crystal  space group  case  functional  remark  result
polar o-HfO$_2$ with 3.12% of the cations replaced by Mg and 1.56% of the O sites left vacant as compensation  -  (001) film at 0% biaxial strain, one quasi-random Hf31MgO63 cell  LDA  not checked against measurements  calculated band gap (counting any defect levels) 3.7 eV
β-trisilicon tetranitride  P6$_3$/m  Si–O complex (Si$_{N}$–O$_{N}$), in its lowest form at each charge  r2SCAN  not checked against measurements  transition level above valence band (0/-1) 3.26 eV; pressure coefficient of the transition level's height above the valence band (0/-1) 37 meV/GPa; pressure coefficient of the transition level's depth below the conduction band (0/-1) -23 meV/GPa
V_O with 2 added F near the a-Al$_2$O$_3$/a-InGaZnO$_4$ interface  -  0.4 Å into the amorphous Al2O3 from interface 2  HSE06  one site in one model; shallow levels aren't counted; includes a wider rearrangement of the stack  stable charge across the gap of amorphous InGaZnO4 0.00 e
the reaction Ru(CH2CHCH2)2* → Ru(CH2CHCH2)(CH2CCH2)* + H* on Ru(0001)  -  -  RPBE//rev-vdW-DF2  this method puts whole depositions too far uphill  reaction energy (each species adsorbed separately) -0.32 eV
amorphous InGaZnO$_4$  -  O atom (bonded to 2 In and 1 Zn at 1.95 to 2.08 Å), defect-free, quenched sample 7  r2SCAN  such values missed their lab check; a learned potential made the glass  quadrupole coupling C_Q of ¹⁷O 4.74 MHz; field-gradient asymmetry η 0.67
amorphous In-Zn-O with In:Zn = 1:1  -  H atom (neighbours In at 1.81 Å (which has 5 O), In at 2.22 Å (4 O), In at 2.36 Å (4 O); nearest O at 2.42 and 2.84 Å; H at 2.25 Å) at an O vacancy holding two H (charge 0; as two H on metals; the missing O was bonded to 4 In; nearest metals In at 2.1 Å, In at 2.2 Å, In at 2.2 Å, In at 2.3 Å and Zn at 3.5 Å)  r2SCAN  such values missed their lab check, which had only other elements; a learned potential made the glass  quadrupole coupling C_Q of ²H 0.055 MHz; field-gradient asymmetry η 0.26
tetragonal SnO$_2$ (P42/mnm) with 6.25% of the Sn atoms replaced by Hf (1.7×10²¹ cm⁻³)  -  periodic array of neutral dopants, at the undoped r2SCAN lattice, no spin-orbit coupling  LAK on r2SCAN geometries  not checked against measurements  calculated band gap of the undoped host 2.191 eV; calculated gap between the doped cell's filled and empty bands (at the sampled k-points) 2.416 eV
Cu(hfac)2 adsorbed on Al-terminated θ-CuAl2(001) precovered with 3.8 C2H5 per nm²  -  1.83 nm² cell, hfac: hexafluoroacetylacetonate  optB88-vdW//rev-vdW-DF2  the same calculation in rev-vdW-DF2 missed its lab check on clean surfaces; the surface itself rearranges  adsorption energy (negative if bound) -4.95 eV
Lu vacancy on Al/Lu-terminated C15 Al2Lu(110)  -  ideal cut, lowest-energy termination  RPBE  the same calculation in r2SCAN missed its lab check on pure metals' adatoms; this ideal face wouldn't be stable in equilibrium  migration barrier (along [-110]) 0.87 eV; activation energy of diffusion, formation plus migration (along [-110], stoichiometric crystal at 300 °C) 1.29 eV
gas-phase dissociative electron attachment e⁻ + Fe(dmbd) → Fe⁻ + dmbd  -  dmbd: 2,3-dimethylbutadiene  ωB97M-V//ωB97X-D3(BJ)  not checked against measurements  thermochemical threshold energy at 0 K 0.55 eV
the Σ9 (221)[1-10] symmetric tilt grain boundary in CsCl-type NiAl  -  pulled along its normal at 0 K with the lateral lattice held, 56-site bicrystal 4.0 Å across at its narrowest with boundaries 14 Å apart, 450 eV cutoff  PBEsol  not checked against measurements; a lower structure of the boundary may exist; usually a few % past an instability  ideal tensile strength (the highest normal stress) 22.3 GPa
gas-phase electron-impact dissociative ionization AlH$_3$(C$_2$H$_4$) + e⁻ → H⁺ + AlH$_2$(C$_2$H$_4$) + 2e⁻  -  -  B2GP-PLYP-D3(BJ)//ωB97X-D3(BJ)  not checked against measurements  thermochemical threshold energy at 0 K 16.37 eV
gaseous BCl2(hmds)  -  hmds: bis(trimethylsilyl)amido  PBE0-D3(BJ)  -  B-Cl distance (centre to ligand) 1.776 Å; B-N distance (centre to ligand) 1.397 Å; intrinsic atomic orbital charge on the central B 0.24 e; Bader charge on the central B 2.13 e
dissociative electron attachment to gas-phase SiF(OH)$_2$ yielding F⁻ and Si(OH)$_2$  -  -  PBE0-D3(BJ)//ωB97X-D3(BJ)  not checked against measurements  thermochemical threshold energy at 0 K 1.34 eV
amorphous Al$_2$O$_3$ with 7.2 OH per 100 Å² of surface  -  reaction O-H* + HfCpCl3 → O-Hf(C5H5)Cl2* + HCl (HfCpCl3 = trichloro(cyclopentadienyl)hafnium), 1.11 nm² cell, gas at 10 Pa  transition-state theory on HSE06-D3(BJ)//r2SCAN+rVV10  r2SCAN+rVV10 missed its lab check on sticking probabilities; a higher saddle may lie on the way; a lower path may exist; includes a surface proton's move; one patch of a glass that a learned potential made; other bonds change too; the slab has a lower form; with estimated vibrations  Arrhenius activation energy of the reaction from the adsorbed state (250 °C) 0.88 eV; log10 of the rate constant of the reaction from the adsorbed state in s⁻¹ (250 °C) 5.0
dissociative electron attachment to gas-phase SiH(NH$_2$)$_2$ yielding H⁻ and Si(NH$_2$)$_2$  -  -  PBE0-D3(BJ)//ωB97X-D3(BJ)  not checked against measurements  thermochemical threshold energy at 0 K 1.19 eV
the bcc W(001) / 14.9 O atoms per nm² / bcc W(001) junction  -  listed from the bottom up, close-packed rows parallel  r2SCAN + Landauer transport  this method missed its lab check on sharp joins of pure metals; an idealized interface; it has moments that may be an artifact  specific resistance 3.94 fΩ m²; mean electron reflection probability 77.7 %; Landauer conductance per area 0.1974 ×10¹⁵ S/m²
a-InGaZnO (In:Ga:Zn = 3:1:1)  -  In atom (bonded to 5 O at 2.09 to 2.21 Å), defect-free, quenched sample 1  HSE06 on r2SCAN geometries  such values missed their lab check, which had only other elements; a learned potential made the glass  quadrupole coupling C_Q of ¹¹⁵In -94 MHz
an isolated pair of neutral In and La atoms  -  lowest electronic state found, relative to the separate atoms  scalar-relativistic LDA  not checked against measurements  interaction energy (1.4 Å apart) 58.50 eV; interaction energy (1.5 Å apart) 40.42 eV; interaction energy (1.6 Å apart) 27.59 eV; interaction energy (1.8 Å apart) 12.13 eV; interaction energy (2 Å apart) 4.549 eV; interaction energy (2.2 Å apart) 0.925 eV
the gas-phase dissociative ionization e⁻ + Sc(SH) → Sc⁺ + SH + 2 e⁻  -  -  CCSD(T)//ωB97X-D3(BJ)  not checked against measurements; a ground state's spin is unsure  thermochemical threshold energy at 0 K 9.74 eV
alpha-quartz silicon(IV) oxide  -  Ge–C complex (Ge$_{Si}$–C$_{O}$), charge 0, spin 1, about C1 symmetry, nucleus: Si with 3 O at 1.60 to 1.62 Å and 1 C at 1.79 Å, 1.79 Å from the atom with the most spin  PBEsol on HSE06 geometries  the isotropic part lacks core polarization  isotropic ²⁹Si hyperfine coupling a 18.9 MHz; axial ²⁹Si hyperfine coupling b (A∥ = a + 2b) -1.69 MHz
electron-impact polar dissociation of AlS gas to S⁻ + Al⁺  -  -  r2SCAN-D4//ωB97X-D3(BJ)  not checked against measurements  thermochemical threshold energy at 0 K 8.43 eV
cubic titanium(III) nitride  Fm$\bar{3}$m  bound I–vacancy pair, with the vacancy on the N site,, I next to 6 Ti and 12 N, including the vacancy's formation, I taken from I2 gas, removed N referred to the pure element  r2SCAN  not checked against measurements; the small cell strains the trapped impurity, raising its energy  solution energy (without zero-point energy) 11.53 eV; solution energy (with zero-point energy) 11.57 eV
pseudomorphic tungsten on palladium (110)  -  1 monolayer  r2SCAN+rVV10  the slab's magnetism may be an artefact  work function 4.40 eV; shortest distance from the first layer to substrate Pd 2.53 Å; Bader charge per atom of the first layer 0.66 e; magnitude of the top layer's Hirshfeld spin moment per atom 0.01 μB; top layer's d-band centre relative to the Fermi level -0.38 eV